Calculated properties

PBEsol predicts that P substituting for O in a sheet of SnO2 (12.5% P) (remark: doubtful: the cells may be in different spin or electronic states, so their differences needn't come from the stated change) has a workfunction of 6.68 eV.